DFT results

formula & system & theory & remark & core-level O 1s binding-energy shift (relative to its element's mean in the defect-free film) [eV] \\
\hline
a-InGaZnO4 & O atom (neighbours Zn at 1.91 Å (which has 4 O), Zn at 1.96 Å (5 O), Zn at 1.99 Å (5 O), Zn at 2.07 Å (4 O)), defect-free, melt-quenched sample 6 & HSE06 ΔSCF on r2SCAN geometries & not checked against measurements; a learned potential made the glass & 0.02 \\